Computed values

We ran DFT (PBEsol) on AuB8Fe (C2/m, no. 12) (remark: doubtful) and found that its density is 6.857 g/cm³, its mean distance to the nearest neighbour is 1.768 Å, its lattice constant a is 6.803 Å, its lattice constant b is 2.886 Å, its lattice constant c is 8.890 Å and its β of the conventional cell is 109.7 °.